Computed values

With r2SCAN, we obtain for Nb2PtAu [I4/mmm] a g(E$_{F}$) of 0.60 per eV per atom.

Calculations on La$_{4}$RuAu$_{3}$ [Pm, no. 6] with r2SCAN yield a g(E$_{F}$) of 0.76 per eV per atom.

Calculations on TiNiZnIn [F-43m, no. 216] with r2SCAN yield a g(E$_{F}$) of 0.49 per eV per atom.

Calculations on Na$_{3}$Y$_{2}$PaSe$_{6}$ [C2/m, no. 12] with r²SCAN+rVV10 yield a g(E$_{F}$) of 0.41 per eV per atom.